{"compound": "potassium metal", "space_group": "Im-3m", "system": "structure optimized with r2SCAN", "method": "HSE06", "mean Fermi velocity vF [×10⁵ m/s]": 9.05}
{"compound": "clean TiN (100) facet", "system": "1,3-diisopropylimidazol-2-ylidene adsorbed, lateral cell area: 1.16 nm²", "method": "transition-state theory on r2SCAN+rVV10", "remark": "not checked against measurements; crowded by its periodic images", "Arrhenius activation energy Ea,des for desorption of the intact molecule, T = 250 °C [eV]": 1.68, "base-10 logarithm of the Arrhenius A factor for non-dissociative desorption in s⁻¹ at 250 °C": 17.8, "base-10 logarithm of the rate constant for desorption of the intact molecule in s⁻¹ at 150 °C": -2.3, "base-10 logarithm of the rate constant for desorption of the intact molecule in s⁻¹ at 250 °C": 1.6, "base-10 logarithm of the rate constant for desorption of the intact molecule in s⁻¹ at 350 °C": 4.2, "base-10 logarithm of the rate constant for desorption of the intact molecule in s⁻¹ at 450 °C": 6.0}